HISS predicts that Cl occupying the oxygen site in underdense a-InGaZnO₄ (ρ = 5.53 g cm⁻³) (on a host O site, original nearest neighbours Ga (1.81 Å), Ga (1.90 Å) and In (2.14 Å)) (remark: a learned potential made the glass; not checked against measurements; one site in one model; the ion has left its site, so it's more like an interstitial near a neutral vacancy) has a (1+/1-) thermodynamic transition level below the conduction band edge of -0.13 eV.